Calculated properties

Crystal  Space group  Case  Functional  Electron affinity [eV]
F8GeSn2 (20-1) surface  C2/m, #12  outermost layer F, subsurface F and 2 F, from the bulk band edges  hybrid DFT (HSE06)  3.00